With r2SCAN meta-GGA, we obtain for HfZr3O8 (space group Pmmm) a ΔHf of -3.70 eV per atom.
Calculations on Ta2HfO6 (space group I4/mmm, no. 139) with MACE-MPA-0 (machine-learned potential) yield a ΔHf of -2.90 eV per atom.
Calculations on InSc2N3 (space group C2/m, no. 12) with DFT (PBE) yield a ΔHf of -1.14 eV per atom.
Calculations on α-quartz silicon dioxide with DFT (PBE) (remark: doubtful: it includes the strain energy of another functional's geometry) yield a ΔHf of -2.65 eV per atom. In the lab, SiO2 (P3221) shows a formation enthalpy of -910.7 kJ/mol, or -3.146 eV/atom (alpha quartz, single crystal, 298.15 K).